r2SCAN+rVV10 gives ZnGeSbP [Pna21] a computed band gap of 0.63 eV.
hybrid DFT (HSE06) predicts that KNaH2 [R-3m] has a computed band gap of 4.50 eV.